First-principles data

tetragonal BPO$_4$(100) contacted by body-centered cubic Na(100) was studied in r²SCAN+rVV10 with HSE06 band edges (remark: this method failed a lab check: a barrier's change between two metals on one substrate), where its Schottky barrier height for electrons equals 1.88 eV and its Schottky barrier height for holes equals 7.76 eV.
P63/mmc Mg(10-11) on P-3m1 Sm2O2S(01-11) was studied in r²SCAN+rVV10, where its minimum interfacial distance equals 2.00 Å and its dipole-induced potential shift at the interface equals 0.941 eV.
Within r²SCAN+rVV10 with HSE06 band edges, tetragonal BaMoO$_4$(101) contacted by orthorhombic IrSi(011) (remark: this method failed a lab check: a barrier's change between two metals on one substrate) is found to have a Schottky barrier height for electrons of 0.856 eV and a Schottky barrier height for holes of 4.67 eV.
a film of hexagonal La(0001) on hexagonal WSe$_2$(0001) was studied in r²SCAN+rVV10, where its minimum interfacial distance equals 3.03 Å and its dipole-induced potential shift at the interface equals -0.805 eV.
a film of cubic MgAu(110) on cubic TaN(100), lattice match 2 was studied in r²SCAN+rVV10, where its ideal work of separation equals 1.66 J m⁻², its minimum interfacial distance equals 2.49 Å and its ΔΦ (MgAu relative to TaN) equals 1.12 eV.
Within r²SCAN+rVV10 with HSE06 band edges, Im-3m Nb(100) on Fd-3m Y2Ti2O7(100) (remark: this method failed a lab check: a barrier's change between two metals on one substrate) is found to have a Schottky barrier height for electrons of 0.380 eV and a Schottky barrier height for holes of 4.12 eV.
a film of orthorhombic Ca$_2$Ge(100) on tetragonal SnO$_2$(101), lattice match 2 was studied in r²SCAN+rVV10, where its ideal work of separation equals 2.48 J m⁻², its minimum interfacial distance equals 2.22 Å and its dipole-induced potential shift at the interface equals -2.38 eV.
a film of hcp Er(0001) on hexagonal MoS$_2$(0001) was studied in r²SCAN+rVV10 (remark: this method failed a lab check: work of separation), where its ideal work of separation equals 1.83 J m⁻².
Within r²SCAN+rVV10, R-3m AgScO2(0001) on P-4m2 AlInP2(100) [zincblende (110)], fit 3 is found to have an ideal work of separation of 1.51 J m⁻², a minimum interfacial distance of 2.14 Å and a dipole-induced potential shift at the interface of -1.86 eV.
P4/mmm FePt(100) on F-43m GaP(110) was studied in r²SCAN+rVV10 (remark: this method failed a lab check: work of separation), where its ideal work of separation equals 2.66 J m⁻².
Within r²SCAN+rVV10, I41/amd Sn(110) on P63/mcm Y5Ge3(10-10) is found to have an ideal work of separation of 2.27 J m⁻², a minimum interfacial distance of 2.75 Å and a ΔΦ (Sn relative to Y$_5$Ge$_3$) of 1.54 eV.
Pm-3m ScAl3(100) on F-43m AlAs(100), fit 2 was studied in r²SCAN+rVV10, where its minimum interfacial distance equals 2.75 Å and its dipole-induced potential shift at the interface equals -1.18 eV.
Y$_3$ScO (space group Pm-3m) was studied in r2SCAN, where its mass of Mg taken up in step 1 relative to initial sample mass equals 18.5 %.
Within r2SCAN, La2Ni4ZnGe3 (space group P-4m2) is found to have a ΔE$_f$ of -0.64 eV/atom.
Within a dielectric-dependent hybrid+SOC, the junction between LaSc$_{0.75}$Al$_{0.25}$O$_3$ and PbHfO$_3$ grown on NdScO$_3$(001) is found to have a valence-band offset (LaSc0.75Al0.25O3 minus PbHfO3) of -0.652 eV, a calculated band gap E$_g$ of LaSc0.75Al0.25O3 of 6.26 eV and a calculated band gap E$_g$ of PbHfO$_3$ of 3.10 eV.
Ia-3 Lu2O3(110) on Ia-3 Dy2O3(110) was studied in r²SCAN+rVV10 with HSE06 band edges (remark: 4f levels left out), where its valence-band offset (Lu$_2$O$_3$ minus Dy$_2$O$_3$) equals 0.0747 eV and its conduction-band offset (Lu$_2$O$_3$ minus Dy$_2$O$_3$) equals 0.299 eV.
a film of rhombohedral PtTe(0001) on hexagonal La(0001) was studied in r²SCAN+rVV10, where its ideal work of separation equals 2.07 J m⁻², its minimum interfacial distance equals 3.09 Å and its ΔΦ (PtTe relative to La) equals 1.40 eV.
Lu on CdS(0001) was studied in r2SCAN, where its areal energy density of the interface equals -4.39 J m⁻².
a film of cubic BeSe(111)B on cubic ZrO$_2$(111), lattice match 4 was studied in r²SCAN+rVV10, where its ideal work of separation equals 1.37 J m⁻², its minimum interfacial distance equals 1.48 Å and its dipole-induced potential shift at the interface equals 0.841 eV.
Within r²SCAN+rVV10, a film of orthorhombic AlGaN$_2$(100) [wurtzite (11-20)] on M-GdNbO$_4$(010) is found to have an ideal work of separation of 2.62 J m⁻², a minimum interfacial distance of 1.79 Å and a dipole-induced potential shift at the interface of -0.331 eV.
γ-Sr$_2$GeSe$_4$(010) contacted by hexagonal NdGa$_2$(0001), lattice match 2 was studied in r²SCAN+rVV10 with HSE06 band edges (remark: this method failed a lab check: a barrier's change between two metals on one substrate; 4f levels left out), where its Schottky barrier height for electrons equals 1.04 eV and its Schottky barrier height for holes equals 1.59 eV.
CoGa in contact with a-ZrO$_2$ was studied in r2SCAN (remark: a learned potential made the glass), where its work function Φ of the detached electrode equals 4.30 eV and its rigid work of separation equals 1.00 J m⁻².
the phosphorene/MoTeSe vdW heterojunction was studied in r²SCAN+rVV10 with HSE06 band edges, where its conduction-band offset (phosphorene minus MoTeSe) equals 0.365 eV.
double perovskite Ba$_2$YSbO$_6$ was studied in r2SCAN, where its ρ equals 6.44 g/cc, its decomposition energy ΔE$_d$ (compound minus competing phases) equals -110 meV atom⁻¹ and its cohesive energy E$_c$ equals 5.73 eV/atom.
Al(111) in contact with CaF$_2$(110) (fluorite type) was studied in r²SCAN+rVV10 with HSE06 band edges, where its Schottky barrier height for electrons equals 2.79 eV.
a film of face-centered cubic Au(111) on cubic Y$_2$O$_3$(110) was studied in r²SCAN+rVV10 (remark: this method failed a lab check: work of separation), where its ideal work of separation equals 0.905 J m⁻².
Within r2SCAN, the a-SiO$_2$/a-HfO$_2$ heterostructure with a ternary oxide interlayer of 75 cation% Gd and 25 cation% Ba (remark: a learned potential made the glass) is found to have a threshold voltage shift of -0.857 V, an added stack thickness Δt of 2.76 Å and a (E − E$_{crystalline}$ oxide) per cation of -0.514 eV.
Within r²SCAN+rVV10, a film of cubic perovskite RbCaF$_3$(100) on tetragonal MgH$_2$(100) is found to have an ideal work of separation of 0.573 J m⁻², a minimum interfacial distance of 2.08 Å and a dipole-induced potential shift at the interface of -2.74 eV.
Within r²SCAN+rVV10, a film of cubic YB$_6$(110) on cubic PbTe(110) (remark: this method failed a lab check: work of separation) is found to have an ideal work of separation of 1.15 J m⁻².
Within r²SCAN+rVV10, Rh(001) in contact with TiN(110) (rock salt type) is found to have an ideal work of separation of 4.03 J m⁻², a min(W$_{sep}$, 2γ_metal) of 4.03 J m⁻², a contact angle of 71.9 ° and an interface spacing of 1.97 Å.
a film of rhombohedral CaMgC$_2$O$_6$(10-14) on hexagonal PbI$_2$(0001) [4H polytype] was studied in r²SCAN+rVV10, where its ideal work of separation equals 0.275 J m⁻², its minimum interfacial distance equals 3.40 Å and its dipole-induced potential shift at the interface equals 0.181 eV.
CsCu$_2$Sc$_3$Se$_6$ (space group C2/m) was studied in r2SCAN, where its ρ equals 4.93 g/cc, its decomposition energy ΔE$_d$ (compound minus competing phases) equals -5 meV atom⁻¹ and its cohesive energy E$_c$ equals 4.49 eV/atom.